formula; space group; method; interband contribution to ε2 at 0.5 eV; interband contribution to ε2 at 0.75 eV; interband contribution to ε2 at 1 eV; interband contribution to ε2 at 1.25 eV; interband contribution to ε2 at 1.5 eV; interband contribution to ε2 at 2 eV
Al2Pd3Ba; P6/mmm, no. 191; DFT-r2SCAN; 37; 33; 27; 39; 20; 11